Crystal & Space group & Case & Functional & Result \\
\hline
CdNi2TeO6 & R3 & gap: HSE06, wavelength: 589, thickness: 500 & r²SCAN+U with independent particles and HSE06's gap, at 589 nm & index of refraction at λ = 589 nm (if hν is below the direct bandgap) 2.095; double refraction at 589 nm (if that is longer than the direct-gap wavelength) 0.022 \\
Ag1 Zn3 & P-6m2, no. 187 & - & DFT-r2SCAN & charge-current spin polarization P_j (majority spin positive) 0.00 %; minimum directional plasma frequency 8.16 eV; maximum plasma frequency over all directions 8.32 eV; resistivity scaling figure of merit ρ_0 × λ 10.0 10⁻¹⁶ Ω m²; ρ × λ (best axis) 9.6 10⁻¹⁶ Ω m²; ρ × λ (worst-case axis) 11.0 10⁻¹⁶ Ω m² \\
Ba2CaBi2 & Pnma & - & DFT-r2SCAN & E_form -1.1 eV per atom \\
In1 Sc1 Te3 & R3m, no. 160 & - & r²SCAN+rVV10 & shear modulus G 17 GPa; modulus of elasticity in tension 42 GPa \\